Simulation summary

Within harmonic transition-state theory on r2SCAN+rVV10//rev-vdW-DF2, the reaction N2H4* → NH2NH* + H* on Ru(0001) precovered with 2.9 CH2CHCH2 per nm² (1.02 nm² cell) (remark: the same calculation in rev-vdW-DF2 missed its lab check on clean surfaces' barriers) is found to have a log10 of the forward rate coefficient in s⁻¹ at 200 °C of 7.3, a log10 of the forward rate coefficient in s⁻¹ at 300 °C of 8.4, a log10 of the forward rate coefficient in s⁻¹ at 400 °C of 9.2 and a log10(k_rev/s⁻¹) at 300 °C, per site at unit coverages of -0.8.
Within harmonic transition-state theory on rev-vdW-DF2, Mo(C₆H₆)₂* dissociation into Mo(C₆H₆)* and C₆H₆* on O-precovered Mo(321) (10.8 O/nm²) (slab cell with a surface area of 1.67 nm²) (remark: this method missed its lab check on clean surfaces' barriers; includes a transfer of charge that depends on the cell, and is probably overstated; an adsorbed state may be short-lived; it may split as it lands; the barrier may be far too high, as the top wasn't joined to the reactant; no saddle, as the path falls straight to the products; may be too fast, as any rise to the separated fragments isn't counted) is found to have a log10 of the forward rate coefficient in s⁻¹ at 200 °C of -11.6, a log10 of the forward rate coefficient in s⁻¹ at 300 °C of -7.3 and a log10 of the forward rate coefficient in s⁻¹ at 400 °C of -4.4.
Within harmonic transition-state theory on rev-vdW-DF2, the reaction Rh(CH2CHCHCH2)(Cp)* + O* → Rh(CH2CHCCH2)(Cp)* + OH* on Rh(111) precovered with 10.2 O per nm² (slab cell with a surface area of 1.57 nm²) (remark: this method missed its lab check on clean surfaces' barriers; an adsorbate's ring lies on the surface, and has nearly left its metal; the barrier may be too high, as the path starts above the reactants' lowest state; may be too fast, as any rise to the separated fragments isn't counted) is found to have a log₁₀(k_1/s⁻¹), forward step, per site with θ = 1 for each adsorbed reactant, T = 200 °C of -5.4, a log₁₀(k_1/s⁻¹), forward step, per site with θ = 1 for each adsorbed reactant, T = 300 °C of -2.0 and a log₁₀(k_1/s⁻¹), forward step, per site with θ = 1 for each adsorbed reactant, T = 400 °C of 0.4.
Within harmonic transition-state theory on RPBE//rev-vdW-DF2, the step H₂O₂* → OOH* + H* on hfac-precovered Ir(111) (1.9 hfac/nm²) (1.61 nm² cell, hfac: hexafluoroacetylacetonate) (remark: an adsorbed state may be short-lived; the barrier may be far too high, as the path may not begin at the reactant's lowest pose; only an estimate, as no saddle converged; may be too fast, as any rise to the separated fragments isn't counted; a reactant or product has no intact minimum; further bonds break past the saddle; the reactant is unbound in this method, so this means little) is found to have a log10 of the forward rate coefficient in s⁻¹ at 200 °C of 8.9, a log10 of the forward rate coefficient in s⁻¹ at 300 °C of 9.6 and a log10 of the forward rate coefficient in s⁻¹ at 400 °C of 10.1.
the decomposition of adsorbed Al(N(CH₃)₂)3Cl to adsorbed Al(N(CH₃)₂)2Cl and adsorbed N(CH₃)₂ on NiAl(100) with Al termination was studied in harmonic transition-state theory on RPBE//rev-vdW-DF2, where its log10 of the forward rate coefficient in s⁻¹ at 200 °C equals 6.1, its log10 of the forward rate coefficient in s⁻¹ at 300 °C equals 7.4, its log10 of the forward rate coefficient in s⁻¹ at 400 °C equals 8.2 and its log10(k_rev/s⁻¹) at 300 °C, per site at unit coverages equals -2.4.